## tetragonal GdMnSi (gadolinium manganese silicide) (P4/nmm), -0.5% biaxial strain in the (100) plane
PET-OMat-S (machine-learned potential) results
cell volume per atom: 18.5 Å³/atom

## BaSiN2 (I-42d)
PBEsol results
remark: doubtful: two programs disagree under PBEsol
CBM effective mass: 1.13 m0

## rutile VO2 (P42/mnm), +3% uniaxial strain along [110], other dimensions held
BEEF-vdW results
density of states N(E) averaged over approximately E_F ± 0.2 eV: 0.543 states/eV per atom
spin polarization near the Fermi level: 99.00 %
highest spin moment of any atom: 1.118 Bohr magnetons

## orthorhombic MgPb2ZnTe4 (magnesium lead zinc telluride) (Pmm2)
HSE06 results
calculated E_g: 1.18 eV